First-principles data

With PBEsol ΔSCF on HSE06 geometries, we obtain for an O atom (bonded to 2 Si at 1.59 Å with an angle of 164°; 5.7 Å from the defect's centre; 5.9 Å into the amorphous SiO2 from the other interface) at interstitial H (charge +1; 4.8 Å into the amorphous SiO2 from the interface) in a stack of SiO2 on Si(001) under 1.5% biaxial compression (remark: atoms' shifts narrowly missed their lab check; one small model of the interface) an E$_{B}$(O 1s, with defect) − E$_{B}$(O 1s, same atom without defect) of 0.52 eV, an O 1s ΔBE, initial-state part (with defect minus without, same atom) of 0.54 eV and a final-state component of the O 1s CLS vs. the same atom in the defect-free cell of -0.02 eV. Calculations on an O atom (bonded to P, and to Ru of the surface) of intact adsorbed BuPO3H2 on clean Ru(0001) surface (coverage 0.63 per nm²) with RPBE ΔSCF on r²SCAN+rVV10 geometries (remark: not checked against measurements) yield a core-level O 1s binding-energy shift (relative to O bonded to P in gaseous BuPO3H2, after adding the adsorbate-free surface's work function) of -0.39 eV. With r²SCAN ΔSCF on HSE06 geometries, we obtain for an O atom (bonded to 4 Al at 1.79 to 2.08 Å; 2.5 Å from the defect's centre; 2.9 Å into the amorphous Al2O3 from the interface) at an O vacancy (charge +2; 3.5 Å into the amorphous Al2O3 from the interface) in a stack of Al$_{2}$O$_{3}$-on-germanium system with (001) substrate orientation (remark: atoms' shifts narrowly missed their lab check; one small model of the interface; includes a wider rearrangement of the stack) an E$_{B}$(O 1s, with defect) − E$_{B}$(O 1s, same atom without defect) of 2.39 eV. With PBEsol ΔSCF on HSE06 geometries, we obtain for an O atom (bonded to 2 Hf at 2.04 to 2.21 Å and 1 Zr at 2.06 Å; 5.1 Å from the defect's centre; 2.8 Å into the amorphous Hf0.5Zr0.5O2 from the interface) at an O vacancy (charge -2; 5.6 Å into the amorphous Hf0.5Zr0.5O2 from the interface) in a stack of all-amorphous Hf$_{0.5}$Zr$_{0.5}$O$_{2}$-on-SiO$_{2}$ stack (remark: atoms' shifts narrowly missed their lab check; one small model of the interface; includes a wider rearrangement of the stack) an O 1s binding energy shift relative to the average inside the defect-free amorphous Hf$_{0.5}$Zr$_{0.5}$O$_{2}$ of -0.37 eV, an initial-state part of ΔE$_{B}$(O 1s) w.r.t. the mean E$_{B}$ of interior sites in amorphous Hf$_{0.5}$Zr$_{0.5}$O$_{2}$ with the defect absent of -0.45 eV and a ΔBE(O 1s), final-state component, w.r.t. avg. BE inside defect-free a-Hf$_{0.5}$Zr$_{0.5}$O$_{2}$ of 0.08 eV. Calculations on an O atom (bonded to 1 Zn at 2.08 Å, 1 Hf at 2.15 Å and 1 In at 2.20 Å; 4.5 Å from the defect's centre; 1.9 Å into the amorphous InGa3Zn2O8 from the interface) at an O vacancy (charge +2; 2.0 Å into the amorphous HfO2 from the interface) in a stack of all-amorphous HfO$_{2}$-on-InGa$_{3}$Zn$_{2}$O$_{8}$ stack with r²SCAN ΔSCF on HSE06 geometries (remark: atoms' shifts narrowly missed their lab check; one small model of the interface) yield an O 1s binding energy shift relative to the average inside the defect-free amorphous InGa$_{3}$Zn$_{2}$O$_{8}$ of -0.16 eV. Calculations on an O atom (bonded to 2 Hf at 2.01 to 2.02 Å and 1 Ti at 2.11 Å; 2.9 Å from the defect's centre; 2.1 Å into the monoclinic HfO2(001) from the electrode's outer plane) at interstitial B (0.6 Å outside the electrode's outer plane) in a stack of Ti$_{3}$AlC–monoclinic HfO$_{2}$–Ti$_{3}$AlC junction with all three layers (001)-oriented with PBEsol ΔSCF on r²SCAN geometries (remark: atoms' shifts narrowly missed their lab check; one small model of the interface; the stack's own moments are left out; the shift's zero is unsure by a few tenths of an eV) yield an O 1s core-level shift relative to the mean binding energy 3 to 5.5 Å from the metal in defect-free monoclinic HfO$_{2}$(001) of -0.96 eV, an initial-state component of the O 1s CLS vs. the mean line in pristine m-HfO$_{2}$(001) at 3–5.5 Å from the metal of -0.56 eV and a final-state relaxation contribution to the O 1s binding energy shift relative to the average for atoms 3 to 5.5 Å from the metal in pristine monoclinic HfO$_{2}$(001) of -0.40 eV. With r²SCAN ΔSCF on HSE06 geometries, we obtain for an O atom (bonded to 3 Al at 1.77 to 1.83 Å; 2.3 Å from the defect's centre; 3.7 Å into the amorphous Al2O3 from the interface) at an O vacancy (charge 0; 3.1 Å into the amorphous Al2O3 from the interface) in a stack of all-amorphous HfO$_{2}$-on-Al$_{2}$O$_{3}$ stack (remark: atoms' shifts narrowly missed their lab check; one small model of the interface) an E$_{B}$(O 1s, with defect) − E$_{B}$(O 1s, same atom without defect) of 0.00 eV. Calculations on an O atom (bonded to C, and to Hf of the surface) of intact adsorbed dicobalt hexacarbonyl tert-butylacetylene on fluorinated ($\bar{1}$11) surface of monoclinic HfO$_{2}$ with 18.3 F atoms per nm² (coverage 0.76 per nm²) with r²SCAN ΔSCF on r²SCAN+rVV10 geometries (remark: not checked against measurements; the surface is metastable, as it has a lower form; a bond of the surface opens; less sure, as electrons probably drifted into a level that the hole pulls down) yield a core-level O 1s binding-energy shift (relative to O bonded to C in gaseous CCTBA) of 0.20 eV and a final-state (screening) part of the O 1s shift (relative to O bonded to C in gaseous CCTBA) of -1.11 eV. Calculations on an O atom (bonded to 1 Hf at 2.04 Å and 2 Zr at 2.15 to 2.16 Å; 3.3 Å from the defect's centre; 3.6 Å into the orthorhombic Hf0.5Zr0.5O2 from the electrode's outer plane that the polarization points towards) at an O vacancy (2.0 Å into the orthorhombic Hf0.5Zr0.5O2 from the electrode's outer plane that the polarization points towards) in a stack of W(001)/Hf$_{0.5}$Zr$_{0.5}$O$_{2}$/W(001) heterostructure with Hf$_{0.5}$Zr$_{0.5}$O$_{2}$ in the orthorhombic phase with PBEsol ΔSCF on r²SCAN geometries (remark: atoms' shifts narrowly missed their lab check; one small model of the interface; the shift's zero is unsure by a few tenths of an eV) yield an O 1s core-level shift from the average 3–5.5 Å-from-metal line of undefected orthorhombic Hf$_{0.5}$Zr$_{0.5}$O$_{2}$ of -0.31 eV, an initial-state part of the O 1s shift (relative to the mean line 3 to 5.5 Å from the metal in the orthorhombic Hf0.5Zr0.5O2 without the defect) of -0.14 eV and a final-state (screening) part of the O 1s shift (relative to the mean line 3 to 5.5 Å from the metal in the orthorhombic Hf0.5Zr0.5O2 without the defect) of -0.17 eV. With HSE06 ΔSCF, we obtain for an O atom (bonded to 1 Ge at 1.65 Å; 0.0 Å from the defect's centre; 5.1 Å into the amorphous GeO2 from the interface) at an O dangling bond (backed by one Ge) (charge -1; 5.1 Å into the amorphous GeO2 from the interface) in a stack of GeO$_{2}$-on-germanium system with (001) substrate orientation (remark: atoms' shifts narrowly missed their lab check; one small model of the interface) an E$_{B}$(O 1s, with defect) − E$_{B}$(O 1s, same atom without defect) of -4.54 eV. With r²SCAN ΔSCF, we obtain for the O atom (of those within 4 Å) whose 1s level changes most at an O vacancy holding two H (charge 0) in Ga$_{2}$O$_{3}$ in the amorphous phase (remark: not checked against measurements; a learned potential made the glass) a site-averaged O 1s CLS (8 sites, site BE minus mean O BE in the defect-free film) of -0.22 eV, an O 1s chemical shift with respect to the average O 1s binding energy in the defect-free film, lowest of 8 sites of -0.95 eV, an O 1s core-level binding energy shift relative to the O average in the defect-free film (maximum over 8 sites) of 0.95 eV and a 1-standard-deviation spread of the O 1s XPS chemical shift over 8 sites of 0.62 eV. With LAK ΔSCF on r²SCAN geometries, we obtain for an O atom (neighbours Ga at 1.85 Å (which has 4 O), Zn at 1.90 Å (4 O), Ga at 1.93 Å (3 O); 3.07 Å from the defect) at an O vacancy (charge 0; the missing O was bonded to 1 Ga and 2 Zn; nearest metals Zn at 1.6 Å, Ga at 1.6 Å, Zn at 2.1 Å, Zn at 3.3 Å and Ga at 3.3 Å) in a-InGaZnO (In:Ga:Zn = 1:1:2) (remark: not checked against measurements; a learned potential made the glass; includes a lasting rearrangement of the glass) an O 1s XPS binding energy shift vs. the mean over O atoms in the defect-free film of 0.00 eV.